Computed values

1. K1 N3 in R-3m, No. 166: r²SCAN, of the electrons alone, at long wavelengths optical anisotropy Δn 0.367, refractive index 1.476 [observed: K1 N3 (I4/mcm): size of the birefringence = 0.14 (at 589 nm, approximate value)]
2. Ag1 Ca2 Lu1 Se4 in Cmmm, No. 65: r²SCAN, of the electrons alone, at long wavelengths optical anisotropy Δn 0.036, refractive index 2.525
3. Pd2TeCl2 in Ibam: r²SCAN, of the electrons alone optical anisotropy Δn 1.377, refractive index 2.949
4. Cs2AsCl5 in I4mm: r²SCAN, of the electrons alone, at long wavelengths optical anisotropy Δn 0.138, refractive index 1.703
5. Sr3Cd3Sb4 in I-43d: r²SCAN, of the electrons alone, at long wavelengths optical anisotropy Δn 0.000, refractive index 4.115
6. Hg1 O4 S1 in Pmn21, No. 31: r²SCAN, of the electrons alone optical anisotropy Δn 0.118, refractive index 1.893 [observed: refractive index = 1.81 (at 589 nm, middle principal value)]
7. Cl3 Tl1 in C2/m, No. 12: r²SCAN, of the electrons alone, at long wavelengths optical anisotropy Δn 0.167, refractive index 1.933
8. K4AgCl5 in I4: r²SCAN, of the electrons alone, at long wavelengths optical anisotropy Δn 0.002, refractive index 1.603
9. F9 Sn2 Ta1 in P-3m1, No. 164: HSE06, of the electrons alone, at long wavelengths optical anisotropy Δn 0.004, refractive index 1.532
10. ordered BaZr0.5Ti0.5S3 in P21/c, No. 14: r²SCAN, of the electrons alone, at long wavelengths optical anisotropy Δn 0.027, refractive index 3.368
11. Ge2 I2 Po1 in R3m, No. 160: r²SCAN, of the electrons alone, at long wavelengths optical anisotropy Δn 0.612, refractive index 3.340
12. Mo1 O6 Te1 in R-3, No. 148: r²SCAN, of the electrons alone, at long wavelengths optical anisotropy Δn 0.087, refractive index 2.530
13. zinc-blende Ge0.5Si0.5: r²SCAN, of the electrons alone, at long wavelengths optical anisotropy Δn 0.000, refractive index 3.587
14. Br2 Sn2 Te1 in P-3m1, No. 164: r²SCAN, of the electrons alone, at long wavelengths optical anisotropy Δn 0.904, refractive index 3.086
15. Br1 Ir1 S1 in Pmmn, No. 59: r²SCAN, of the electrons alone optical anisotropy Δn 3.559, refractive index 4.050
16. ordered Hg0.5Cd0.5P2 in Pc, No. 7: r²SCAN, of the electrons alone, at long wavelengths optical anisotropy Δn 0.098, refractive index 3.184
17. Al2 As3 In1 in Imm2, No. 44: r²SCAN, of the electrons alone, at long wavelengths optical anisotropy Δn 0.016, refractive index 3.031
18. Cs1 La1 O2 in P63/mmc, No. 194: HSE06, of the electrons alone, at long wavelengths optical anisotropy Δn 0.072, refractive index 1.911
19. cubic KSbF6: r²SCAN, of the electrons alone, at long wavelengths optical anisotropy Δn 0.000, refractive index 1.395
20. Bi1 Br2 Li3 Se2 in R-3m, No. 166: r²SCAN, of the electrons alone optical anisotropy Δn 0.600, refractive index 2.551
21. ordered KNaSe1.5S1.5 in P1, No. 1: r²SCAN, of the electrons alone, at long wavelengths optical anisotropy Δn 0.690, refractive index 2.239
22. K2SnBr6 in P21/c: r²SCAN, of the electrons alone, at long wavelengths optical anisotropy Δn 0.003, refractive index 1.832
23. Ca3 P2 in Pnma, No. 62: r²SCAN, of the electrons alone, at long wavelengths optical anisotropy Δn 0.036, refractive index 2.728
24. I1 Nb1 O2 in Pnma, No. 62: r²SCAN, of the electrons alone optical anisotropy Δn 0.249, refractive index 2.479